Computed values

Compound, Space group, System, Functional, Remark, Result
cubic Ti4Co7Ge6, #229, "Co-site Au (4-fold site), substituted fraction x = 1/14", HSE06, -, density of states within about 0.4 eV of the Fermi energy 0.519 states/eV per atom
tetragonal TiCo2Ni3Al4, #99, -, r2SCAN, -, density of states within about 0.4 eV of the Fermi energy 0.635 states/eV per atom
tetragonal ScPd9Ag2, #123, -, optB86b-vdW, -, density of states within about 0.4 eV of the Fermi energy 0.850 states/eV per atom
trigonal V4In2CN, #164, "N-site O, substituted fraction x = 1/4", HSE12s, "doubtful: the cells may differ in a second way, such as a distortion that only some of them made, so their differences needn't come from the stated change", density of states within about 0.4 eV of the Fermi energy 0.428 states/eV per atom
hexagonal pentatitanium trisilicide, #193, "Si-site Cd, substituted fraction x = 1/12", rev-vdW-DF2, -, density of states within about 0.4 eV of the Fermi energy 0.755 states/eV per atom
cubic YbNi4Cd, #216, -, HSE06, -, density of states within about 0.4 eV of the Fermi energy 0.527 states/eV per atom; largest local spin magnetic moment μ_spin 0.537 Bohr magnetons
cubic Ba2ScZrO6, #225, "Zr-site Mo, substituted fraction x = 1/4", r2SCAN, doubtful, density of states within about 0.4 eV of the Fermi energy 0.510 states/eV per atom; total magnetic moment per cell 1.91 Bohr magnetons
rhombohedral Ta2NiAl3, #166, "Ni-site Cu, substituted fraction x = 1/4", r2SCAN, -, density of states within about 0.4 eV of the Fermi energy 0.450 states/eV per atom
cubic Ti6PdIn, #200, "neutral missing In atom, calculated in a cell of 32 atoms", r2SCAN-L, -, density of states within about 0.4 eV of the Fermi energy 1.382 states/eV per atom
orthorhombic ordered In0.5Al0.5As, #38, "neutral missing As atom (next to 3 Al, 1 As and 1 In), calculated in a cell of 48 atoms", HSE06, -, density of states within about 0.4 eV of the Fermi energy 0.253 states/eV per atom
trigonal vanadium diboride, #164, "B-site Te, substituted fraction x = 1/36", optB88-vdW, -, density of states within about 0.4 eV of the Fermi energy 0.487 states/eV per atom
tetragonal V4Ni5, #139, -, LDA, -, density of states within about 0.4 eV of the Fermi energy 1.187 states/eV per atom